Crystal	Symmetry	Functional	Result
monoclinic ordered Rb₁.₅K₀.₅NpTe₃	C2/m	r²SCAN+rVV10	max. atomic-sphere spin moment m_s 3.27 μB
hexagonal Ti₃SnB	P6₃/mmc	DFT-r2SCAN	boron 2p occupation number per atom 2.5; occupied B 2p band center relative to the Fermi level -2.90 eV
monoclinic YPt₂Sn	P2₁/m	DFT-r2SCAN	yttrium 4d occupation number per atom 2.0; occupied Y 4d band center relative to the Fermi level -2.76 eV; platinum 5d occupation number per atom 9.0; occupied Pt 5d band center relative to the Fermi level -3.36 eV; tin 5s occupation number per atom 1.4; occupied Sn 5s band center relative to the Fermi level -7.73 eV
rhombohedral Y₄Ru₂Zn	R-3m	DFT-r2SCAN	CIELAB lightness L* 78; color coordinate a* 1; CIE 1976 b* coordinate 4; CIELAB chroma 4
orthorhombic Y₂Rh₃Al₉	Cmcm	DFT-r2SCAN	Rh–Al nearest-neighbor distance 2.54 Å; Y–Al nearest-neighbor distance 3.03 Å
tetragonal Ni₅SnSi	P4/mmm	DFT-r2SCAN	bandwidth of hyperbolic dispersion 0.00 eV; mean ε2 over 800–2500 nm (interband only, no Drude term) 63
Li3Y3SnS8	R-3m	DFT-r2SCAN	average Li Bader charge 0.91 e; average Y Bader charge 2.04 e; average Sn Bader charge 1.70 e; average S Bader charge -1.32 e
orthorhombic ordered Hf₁.₅Zr₂.₅N	Ibam	DFT-r2SCAN	ε_2 at 0.5 eV excluding the intraband (Drude) term 90; ε_2 at 0.75 eV excluding the intraband (Drude) term 57; ε_2 at 1 eV excluding the intraband (Drude) term 37; ε_2 at 1.25 eV excluding the intraband (Drude) term 29; ε_2 at 1.5 eV excluding the intraband (Drude) term 24; ε_2 at 2 eV excluding the intraband (Drude) term 16
tetragonal Ba₂US₆	P4₂/nmc	r²SCAN+rVV10	nearest-neighbour S–S distance 2.08 Å; U–S nearest-neighbor distance 2.75 Å; Ba–S nearest-neighbor distance 3.24 Å
cubic Fr₂CuAmBr₆	Fm-3m	r²SCAN+rVV10	formation enthalpy -1.64 eV atom⁻¹
rhombohedral Rb₂LiGa₃F₁₂	R-3m	DFT-r2SCAN	formation enthalpy -3.02 eV atom⁻¹
tetragonal Ni₁₂Ga₃Si	P4/mmm	DFT-r2SCAN	nearest-neighbour Ni–Ni distance 2.44 Å; Ni–Si nearest-neighbor distance 2.44 Å; Ni–Ga nearest-neighbor distance 2.49 Å
monoclinic Pb₂CdTeO₆	C2/c	r²SCAN with spin–orbit coupling	spin splitting of the valence band 0.00 meV; spin-splitting parameter α of the valence band 0.00 eV Å; spin-orbit-induced spin splitting in the conduction band 0.00 meV; linear spin-splitting coefficient of the conduction band 0.00 eV Å
tetragonal TiTaSn	I4/mmm	DFT-r2SCAN	density of states at the Fermi level with spin-orbit coupling 0.52 per eV per atom
rhombohedral Cu₃ZnF₇	R3m	r²SCAN+U	average Cu Bader charge 1.24 e; average Zn Bader charge 1.49 e; average F Bader charge -0.75 e
V7Zn	R-3m	DFT-r2SCAN	V_zz at the Zn nucleus 1.85 ×10²¹ V/m²; electric field gradient asymmetry η at the zinc nucleus 0.00; Zn NQCC (absolute value) 5.46 MHz; frequency of the uppermost Zn NQR line 1.64 MHz